First-principles data

Compound & Symmetry & Case & Method & Atomic volume [Å³ per atom] \\
\hline
Y$_{3}$Ag$_{2}$In & P4/mmm & - & HSEsol & 24.2 \\
Eu$_{2}$FeH$_{6}$ & Fm$\bar{3}$m & -0.5% equibiaxial strain in (001) & N12 & 10.1 \\
ordered Ta$_{0.5}$Nb$_{0.5}$V$_{2}$ & F$\bar{4}$3m & - & HSE06 & 14.8 \\
B$_{4}$PAs$_{2}$Sb & Pmm2 & -0.5% equibiaxial strain in (100) & PBEsol+D3(BJ) & 13.6 \\
ordered In$_{0.5}$Al$_{0.25}$Ga$_{0.25}$S & I$\bar{4}$2m & - & BEEF-vdW & 24.6 \\
zinc-blende calcium selenide & - & - & PBEsol & 34.5 \\
AgSnSb & F$\bar{4}$3m & - & PET-OMat-S+D3(BJ) (machine-learned potential) & 25.6 \\
RhNi$_{2}$Mg$_{3}$ & P4/mmm & - & r2SCAN+rVV10 & 13.9 \\
BeHg$_{2}$Zn$_{2}$Te$_{5}$ & R3m & - & HSE06 & 30.1 \\
SiTe2 & Ibam & at 6 GPa & SCAN+rVV10 & 26.4 \\
PdAuZn & I4mm & - & r2SCAN & 15.2 \\
NbPt$_{3}$S$_{6}$Se$_{2}$ & P3m1 & - & r2SCAN+D3(BJ) & 19.8 \\
Au2In2SnSb & R3m & - & HSE06 & 24.8 \\
ordered Hf$_{0.5}$Zr$_{0.5}$TaGe & I4mm & uniaxial strain ∥ [110]: +1% & mBEEF & 18.0 \\
La$_{4}$CuIn$_{3}$ & Pmm2 & - & r2SCAN & 31.1 \\
WGe2 & I4/mmm & -0.75% uniaxial strain along [100] & optB88-vdW & 15.5 \\